First-principles data

With r²SCAN, we obtain for Ir$_{3}$Ge (space group I4/mcm) a heat of formation of -0.10 eV atom⁻¹. Calculations on OsTi$_{3}$ (space group Immm) with r²SCAN yield a heat of formation of -0.44 eV atom⁻¹. With r²SCAN, we obtain for ZnCr2Se4 (space group Fd-3m) a heat of formation of -0.87 eV atom⁻¹. Calculations on SrLiN (space group P4$_{2}$/mmc) with r²SCAN yield a heat of formation of -0.61 eV atom⁻¹. Calculations on Na2Sn2S5 (space group C2/c) with r2SCAN+rVV10 yield a heat of formation of -0.83 eV atom⁻¹. With r²SCAN, we obtain for AlCuTeS (space group Cc) a heat of formation of -0.65 eV atom⁻¹. With r²SCAN, we obtain for FeHfGe (space group P-62m) a heat of formation of -0.55 eV atom⁻¹. Calculations on OsSc$_{6}$O$_{12}$ (space group R-3) with r²SCAN yield a heat of formation of -3.27 eV atom⁻¹. Calculations on Ca$_{2}$O$_{2}$F$_{2}$ (space group C2/m) with r²SCAN yield a heat of formation of -3.20 eV atom⁻¹. Calculations on CrAlFeO$_{4}$ (space group Imma) with HSE yield a heat of formation of -2.46 eV atom⁻¹. Calculations on Ti$_{3}$Ba$_{4}$O$_{10}$ (space group Fmm2) with r2SCAN+rVV10 yield a heat of formation of -3.43 eV atom⁻¹. Calculations on CuBaTeF (space group P4/nmm) with r2SCAN+rVV10 yield a heat of formation of -2.16 eV atom⁻¹.